Computed values

Co₂Mg₃Y₄ (P2/m, no. 10), under uniaxial strain of -1.5% in the [100] direction
functional: DFT-PBEsol
atomic volume: 22.9 Å^3/atom